- hexagonal NiSe (space group P63/mmc): r²SCAN+rVV10 largest atomic moment 1.12 μB, magnetisation 0.00 T, lead of parallel spins over the best other order -160.8 meV per magnetic atom
- Cu2SeO6 (space group P-1): r²SCAN+U largest atomic moment 0.72 μB, magnetisation 0.00 T, lead of parallel spins over the best other order -9 meV per magnetic atom